Calculated properties

1. La2FeRuGe2 in P21/m, No. 11, superlattice with a 2 + 2 repeat: r2SCAN average distance d_avg from Ru to the 4 nearest atoms 2.509 Å, average distance d_avg from Fe to the 4 nearest atoms 2.428 Å